compound  space group  system  theory  remark  result
intermetallic TiAgCuAl  P4mm, tetragonal  (110) surface, film thickness 4.0 Å  GGA-PBEsol  -  calculated energy band gap 0.00 eV
calcium gallium germanide (Ca5GaGe2)  I4/mcm, tetragonal  silicon incorporated on the gallium sublattice (SiGa), 1/4 substitution  rMS-RPBEl  doubtful: the average over energy may be far from the value at the Fermi level itself, and can even change the other way  density of electronic states g(E) within roughly 0.4 eV on either side of the Fermi level 0.543 states/eV per atom
intermetallic LaScAl2  P4/mmm, tetragonal  (110) surface, film thickness 5.0 Å  GGA-PBEsol  -  density of electronic states g(E) within roughly 0.2 eV on either side of the Fermi level 0.829 states/eV per atom
intermetallic RuPtZnAl  F-43m, cubic  -  DFT-LDA  -  density of electronic states g(E) within roughly 0.4 eV on either side of the Fermi level 0.342 states/eV per atom
intermetallic Mg2ScSn3  Cmmm, orthorhombic  -  GGA-PBEsol  -  mean atomic volume 22.5 Å3/atom
Hg4Mg8TeS7Se4  P3m1  -  MACE-MPA-0 (machine-learned potential)  -  elastic stiffness constant C44 12.85 GPa; maximum zone-centre phonon frequency ω_max of the modelled cell 325.4 cm^-1; HgMg2S2Se–HgMg2Te2Se mixing energy (P3m1 endmembers as reference) 6.863 meV/atom; polycrystalline Poisson's ratio ν (Hill average) 0.360; polycrystalline longitudinal sound velocity 3.890 km/s; aggregate shear-wave velocity VS 1.819 km/s
BaLaNiRuO6  I-4, tetragonal  gallium incorporated on the ruthenium sublattice (GaRu), 1/4 substitution  r²SCAN  -  total magnetic moment per cell 15 μ_B; largest on-site spin moment 1.760 μ_B
Zr3O  P6322  (11-20) surface, 14.0 Å film  SevenNet-0 (machine-learned potential)  -  surface energy 1.85 J/m2
Al6AsSb5  C2, monoclinic  (100) surface, film thickness 6.4 Å  r²SCAN  -  surface energy 0.69 J/m2
intermetallic Co4NiCu  P3m1, trigonal  -  SOGGA  -  net spin moment 1.18 Bohr magnetons per atom
In3Ga3S2Te4  Cm, monoclinic  phosphorus incorporated on the sulfur sublattice (PS) (site 1 of 2), 1/6 substitution  MS-PBEl  doubtful: it includes the strain energy of another functional's geometry  substitution energy 1.76 eV
hafnium niobium indium carbide (HfNbInC)  P-3m1, trigonal  neutral interstitial niobium (Nb_i), relative to the pure elements, supercell of 32 atoms  vdW-DF-cx  doubtful: it includes the strain energy of another functional's geometry  E_f 5.08 eV
intermetallic PtZn3  -  film, in (100) orientation,, roughly 8 Å in thickness, outermost Pt sites occupied by Co  HSE  doubtful  net spin moment 0.27 Bohr magnetons per atom
intermetallic La6ZnIn5  Cmmm, orthorhombic  -  r²SCAN  -  density of electronic states g(E) within roughly 0.4 eV on either side of the Fermi level 0.678 states/eV per atom
tantalum vanadium silicide (TaVSi)  Pnma, orthorhombic  -  DFT-LDA  -  density of electronic states g(E) within roughly 0.4 eV on either side of the Fermi level 0.457 states/eV per atom
AlB2N3  Pm, monoclinic  carbon incorporated on the nitrogen sublattice (CN) (site 4 of 6), 1/36 substitution  GGA-PBEsol  doubtful: the cell isn't fully relaxed  total magnetic moment per cell 1 μ_B; largest on-site spin moment 0.326 μ_B
BiTeO4  C2, monoclinic  germanium incorporated on the bismuth sublattice (GeBi) (site 3 of 3), 1/4 substitution  HSE  -  calculated occupied-unoccupied gap 1.222 eV; total magnetic moment per cell 1 μ_B; largest on-site spin moment 0.260 μ_B
intermetallic Mg2Ni3In  P63/mmc, hexagonal  (11-20) surface, film thickness 7.6 Å  r²SCAN  -  surface energy 1.42 J/m2
GeSe  -  Al substituting for Ge in a sheet, 3.7% Al  r²SCAN+rVV10  doubtful  electron affinity (EA) 3.48 eV
RhCo  I41/amd  (100) surface, 7.2 Å film  GGA-PBEsol  -  mean NN distance 2.500 Å; height difference between the highest and lowest nuclei in the film 5.429 Å; minimum nearest-neighbour distance 2.496 Å
intermetallic TiNiAl2  P4/mmm, tetragonal  neutral titanium antisite on the nickel site (TiNi), simulation box of 32 atoms  r²SCAN  -  average outward relaxation of the first-neighbor shell around the defect 0.128 Å; max. displacement of host atoms 0.129 Å
Cs5HF4  I4/m, tetragonal  -  GGA-PBEsol  -  Voigt–Reuss–Hill shear modulus 10.03 GPa; VRH-averaged elastic modulus E 26.00 GPa; elastic stiffness constant C11 39.59 GPa; elastic stiffness constant C12 13.89 GPa; elastic stiffness constant C13 10.44 GPa
La3Ni8Sn  Cm  neutral Ni vacancy (site 1 of 4), 36-atom cell  HSE  -  density of electronic states g(E) within roughly 0.4 eV on either side of the Fermi level 0.468 states/eV per atom
InGa6P3Sb4  Cm, monoclinic  neutral gallium antisite on the antimony site (GaSb) (site 3 of 4), relative to the pure elements, supercell of 42 atoms  r²SCAN  doubtful  E_f 1.10 eV